r2SCAN on r2SCAN+rVV10 geometries gives a surface N atom (bonded to Si, and to Mo of the adsorbate; accepting an H bond from N; level with the adsorbate-free surface's top heavy atom) beside the adsorbed product of the step N-MoF5* + NH3 → N-MoF4(NH2)* + HF (earlier: MoF6 binds at N-H and loses F as HF) on β-Si$_{3}$N$_{4}$(0001) (6.0 NH$_{2}$/nm², 6.0 NH/nm²) (coverage 0.67 per nm²) (remark: the product may have lower forms) a ground-state Bader charge of N of -1.45 e.

DFT-r2SCAN predicts that the vacancy–O complex (V$_{Al}$–O$_{N}$) in AlN (charge -2, atom: N with 3 Al at 1.78 to 1.80 Å, 2.1 Å from the defect) has a ground-state Bader charge of N of -2.32 e and a defect-induced change in the Bader charge on nitrogen of 0.08 e.

r2SCAN on r2SCAN+rVV10 geometries predicts that an N atom (in C4H12N2Sn; bonded to 2 C and Sn; accepting an H bond from O) of the adsorbed product of the step O-Sn(NMe2)3* + H → O-Sn(NMe2)2* + HNMe2 (earlier: Sn(NMe2)4 binds at O-H and loses NMe2 as HNMe2) on α-cristobalite SiO2(101) with 4.9 single silanols per nm² (coverage 0.61 per nm²) (remark: the product may have lower forms) has a ground-state Bader charge of N of -1.20 e, a N Bader charge (core-hole state, incl. hole charge) of -1.18 e, an on-site spin magnetic moment μ$_{s}$ of N (ground state, no core hole) of 0.12 μB, a N local spin moment in the core-ionized state of 0.02 μB and a gain in QTAIM electron population of the adsorbate due to the core hole (exaggerates the charge transfer) of 0.13.